When the (110) surface of LiTiCoGe in F-43m (no spin) is calculated with GGA-PBEsol, the vacuum work function is 3.32 eV.